First-principles data

LDA run on tetragonal MnCo2Al5 (space group I4/mmm) (remark: doubtful: it includes the strain energy of another functional's geometry) finished: formation enthalpy = -0.4 eV/atom
BLYP run on Cs2SiF2Br2Cl2 (space group Fmmm) (remark: doubtful: it includes the strain energy of another functional's geometry) finished: formation enthalpy = -2.1 eV/atom
HSE06 run on tetragonal PbGeAs2 (space group I-42d) (remark: doubtful: it includes the strain energy of another functional's geometry) finished: formation enthalpy = 0.1 eV/atom
MACE-MPA-0 (machine-learned potential) run on tetragonal RbScHf2O6 (space group P4/mmm) finished: formation enthalpy = -3.2 eV/atom
PBEsol run on tetragonal RaAgSH (space group P4/nmm) finished: formation enthalpy = -0.7 eV/atom
MACE-MPA-0 (machine-learned potential) run on InSn3 (space group I-42d) finished: formation enthalpy = 0.0 eV/atom
MACE-MPA-0 (machine-learned potential) run on orthorhombic Mg3Be2Se2Te3 (space group Imm2) finished: formation enthalpy = -0.7 eV/atom
r2SCAN+D3(BJ) run on trigonal MgCdHg2Te4 (space group P3m1) (remark: doubtful: it includes the strain energy of another functional's geometry) finished: formation enthalpy = -0.5 eV/atom
SevenNet-0 (machine-learned potential) run on orthorhombic CdPbCu4O6 (space group Pmm2) finished: formation enthalpy = -0.7 eV/atom
HSE06 run on tetragonal U2Ta (space group I4/mmm) finished: formation enthalpy = 0.2 eV/atom
HSE06 run on orthorhombic Cu2Se3 (space group Cmcm) (remark: doubtful: it includes the strain energy of another functional's geometry) finished: formation enthalpy = 0.0 eV/atom
r2SCAN run on tetragonal CrFe2Ru (space group I-4m2) (remark: doubtful: it includes the strain energy of another functional's geometry) finished: formation enthalpy = 0.3 eV/atom
PBEsol run on tetragonal La2HfN2S2 (space group I4/mmm) finished: formation enthalpy = -2.0 eV/atom
PBEsol run on rhombohedral Pt3Cu4 (space group R3m) finished: formation enthalpy = -0.1 eV/atom
r2SCAN run on monoclinic SbAs3S4Te2 (space group Cm) finished: formation enthalpy = 0.0 eV/atom
PET-OMat-S (machine-learned potential) run on trigonal MgCd3SeTe3 (space group P3m1) finished: formation enthalpy = -0.6 eV/atom
vdW-DF-cx run on monoclinic YScN2 (space group C2) (remark: doubtful: it includes the strain energy of another functional's geometry) finished: formation enthalpy = -2.2 eV/atom
PET-OMat-S (machine-learned potential) run on monoclinic Ti2Zr2Se7Te (space group Pm) (remark: doubtful: it includes the strain energy of another functional's geometry) finished: formation enthalpy = -1.2 eV/atom
PBEsol run on rhombohedral In2Ga4AlSb7 (space group R3m) finished: formation enthalpy = -0.1 eV/atom
BEEF-vdW run on C14H12N2S4 (space group P-1) (remark: doubtful: it includes the strain energy of another functional's geometry) finished: formation enthalpy = 0.0 eV/atom
PBEsol run on trigonal Sn4Si7C (space group P3m1) finished: formation enthalpy = 0.4 eV/atom
r2SCAN+rVV10 run on tetragonal PtNi2Ga (space group I-4m2) (remark: doubtful: it includes the strain energy of another functional's geometry) finished: formation enthalpy = -0.4 eV/atom
r2SCAN run on YAuTe2 (space group P-3m1) finished: formation enthalpy = -0.9 eV/atom
MACE-MPA-0 (machine-learned potential) run on orthorhombic silver gallium selenide (space group Ama2) finished: formation enthalpy = -0.4 eV/atom [measured: AgGaSe2 (I-42d): formation enthalpy = -239.4 kJ/mol (298 K, EMF)]
vdW-DF run on monoclinic BaIn2O4 (space group P2_1/m) (remark: doubtful: it includes the strain energy of another functional's geometry) finished: formation enthalpy = -2.0 eV/atom
LDA run on Fe2PtPdNi4 (space group Pmm2) (remark: doubtful: it includes the strain energy of another functional's geometry) finished: formation enthalpy = 0.0 eV/atom
HSE06 run on rhombohedral Nb4W2CoCu (space group R-3m) (remark: doubtful: it includes the strain energy of another functional's geometry) finished: formation enthalpy = 0.0 eV/atom
MS2 run on rhombohedral Li2SiSO6 (space group R3) finished: formation enthalpy = -1.8 eV/atom
rev-vdW-DF2 run on trigonal W2Zr2S5Se3 (space group P3m1) finished: formation enthalpy = -1.0 eV/atom
vdW-DF2 run on cubic Zr4Ni5Pt3Sn4 (space group P-43m) finished: formation enthalpy = -0.5 eV/atom
HSE06 run on In2GaP3 (space group Immm) (remark: doubtful: it includes the strain energy of another functional's geometry) finished: formation enthalpy = 0.0 eV/atom
r2SCAN run on cubic carbon dioxide (space group Fm-3m) finished: formation enthalpy = 2.4 eV/atom